r²SCAN run on MnPt₆Ga (P4/mmm) finished: G = 74.7 GPa, elastic modulus = 202 GPa, Poisson's ratio σ = 0.35, ρ = 18 g cm⁻³, B = 232 GPa, elastic anisotropy index Aᵁ = 0.36
r²SCAN run on Ca₂PdZn₇ (P4̄m2) finished: G = 20.8 GPa, elastic modulus = 56.6 GPa, Poisson's ratio σ = 0.36, ρ = 5.80 g cm⁻³, B = 67.0 GPa, elastic anisotropy index Aᵁ = 0.38